Calculated properties

Li2VO2F in C2/m / r2SCAN+U / largest spin moment within a sphere: 1.47 μB
monoclinic Zn2Sr3Si4 in C2/m / r2SCAN / resistivity times mean free path along worst axis: 141 ×10⁻¹⁶ Ω m²
tetragonal RbCsH2Cl4 in I422 / r2SCAN+rVV10 / energy above hull: 11 meV/atom / cohesive energy: 2.95 eV/atom / density: 2.75 g/cm³
tetragonal Au3PtMg4 in P4/mmm / r2SCAN / width of hyperbolic range: 0.00 eV / mean interband ε2 from 800 to 2500 nm: 41
(NO)(SO3Cl) in P21/c / r2SCAN+rVV10 / quadrupole coupling size (S): 11.4 MHz / highest NQR line (S): 5.75 MHz / field gradient Vzz (Cl): 27.5 ×10²¹ V/m² / field gradient's asymmetry (Cl): 0.40 / quadrupole coupling size (Cl): 54.4 MHz / highest NQR line (Cl): 27.9 MHz
SrIrAs2 in R-3m / r2SCAN / energy of formation: -0.77 eV per atom
orthorhombic Ag2SiTe3 in Imm2 / r2SCAN+rVV10 / electrons per atom (filled shells, Ag 4d): 9.9 / band centre from the Fermi level (filled shells, Ag 4d): -4.25 eV / electrons per atom (filled shells, Si 3p): 2.5 / electrons per atom (filled shells, Te 5s): 1.8 / band centre from the Fermi level (filled shells, Te 5s): -11.64 eV / electrons per atom (filled shells, Te 5p): 4.5
rhombohedral Mg17Ba2 in R-3m / r2SCAN (remark: metallic, and in good metals electrons carry most of the heat) / electronic thermal conductivity by Wiedemann Franz at 300 K: 22 W/(m K) / bulk over shear modulus: 1.42 / longitudinal sound speed: 5.27 km/s / transverse sound speed: 3.17 km/s / mean sound speed: 3.51 km/s / Debye temperature: 350 K / minimum lattice thermal conductivity: 0.72 W/(m K)
monoclinic PdSbSe3 in P21/m / r2SCAN+rVV10 / energy of formation: -0.25 eV per atom
hexagonal InAuEr in P-62m / r2SCAN / interband ε2 (0.5 eV): 11 / interband ε2 (0.75 eV): 8.9 / interband ε2 (1 eV): 27 / interband ε2 (1.25 eV): 43 / interband ε2 (1.5 eV): 40 / interband ε2 (2 eV): 19
tetragonal La2Sb in I4/mmm / r2SCAN+rVV10 / field gradient Vzz (Sb): 1.11 ×10²¹ V/m² / field gradient's asymmetry (Sb): 0.00 / quadrupole coupling size (Sb): 14.6 MHz / highest NQR line (Sb): 4.38 MHz
monoclinic PdSr2 in C2/m / r2SCAN+rVV10 / mean Bader charge (Sr): 0.94 e / mean Bader charge (Pd): -1.88 e
tetragonal SnNb2Ta in P4/mmm / r2SCAN / colour CIELAB (L*): 78 / colour CIELAB (a*): 1 / colour CIELAB (b*): -1 / colour CIELAB (C*): 1
orthorhombic Ga2AgLa in Cmcm / r2SCAN / electrons per atom (filled shells, La 5d): 2.3 / band centre from the Fermi level (filled shells, La 5d): -2.41 eV / electrons per atom (filled shells, La 4f): 0.2 / band centre from the Fermi level (filled shells, La 4f): -1.69 eV / electrons per atom (filled shells, Ag 4d): 9.7 / band centre from the Fermi level (filled shells, Ag 4d): -5.21 eV
tetragonal NiCaSb in I41md / r2SCAN / states at the Fermi level: 0.47 per eV per atom
Ba3Pb2SbO9 in P-1 / r2SCAN / electrons per atom (filled shells, Ba 5p): 5.9 / band centre from the Fermi level (filled shells, Ba 5p): -12.28 eV / electrons per atom (filled shells, Pb 6s): 1.1 / band centre from the Fermi level (filled shells, Pb 6s): -7.66 eV / electrons per atom (filled shells, Pb 6p): 0.9 / band centre from the Fermi level (filled shells, Pb 6p): -4.88 eV